| Compound | System | Theory | Remark | Result |
|---|---|---|---|---|
| amorphous In-Zn oxide (In:Zn = 1:5) | Zn atom (bonded to 4 O; 3.38 Å from the defect) at interstitial H (charge -1; as a hydroxyl; nearest metals Zn at 2.0 Å, Zn at 2.3 Å, Zn at 2.5 Å, Zn at 2.5 Å and Zn at 2.8 Å) | HSE06 on r2SCAN geometries | such values missed their lab check; a learned potential made the glass; it may ionize in a larger cell; metals trap two of the electrons, and in HSE06 such forms are almost never as stable as charge +1 | zinc-67 quadrupolar coupling C_Q 24.7 MHz |
| a-In-Zn-O (cation ratio In:Zn = 1:2) | Zn atom (bonded to 4 O; 2.09 Å from the defect) at an O vacancy holding one H (charge +1; as H on metal; the missing O was bonded to 5 Zn; nearest metals Zn at 1.9 Å, Zn at 2.0 Å, Zn at 2.1 Å, Zn at 2.4 Å and Zn at 2.5 Å) | DFT-r2SCAN | such values missed their lab check; a learned potential made the glass | zinc-67 quadrupolar coupling C_Q 22.8 MHz; η (EFG) 0.62 |
| amorphous multicomponent oxide with In, Ga and Zn cations in a mole ratio of 2:1:3 | Zn atom (bonded to 4 O; to 5 O without the defect; 2.56 Å from the defect) at an O vacancy with one H 2.2 Å away (charge -1; as H on metal; the missing O was bonded to 1 Ga and 2 Zn; the metals nearest to the vacant site are In at 1.6 Å, In at 1.8 Å, Ga at 2.5 Å, Zn at 2.6 Å and Zn at 3.2 Å) | DFT-r2SCAN | such values missed their lab check; a learned potential made the glass; the structure isn't a minimum in HSE06; metals trap two of the electrons, and in HSE06 such forms are almost never as stable as charge +1; includes a lasting rearrangement of the glass | zinc-67 quadrupolar coupling C_Q 10.8 MHz; η (EFG) 0.37 |
| a-Ga-Zn-O (cation ratio Ga:Zn = 1:5) | Zn atom (bonded to 5 O at 1.98 to 2.16 Å), defect-free, quenched sample 5 | DFT-r2SCAN | such values missed their lab check; a learned potential made the glass | zinc-67 quadrupolar coupling C_Q 28.3 MHz; η (EFG) 0.03 |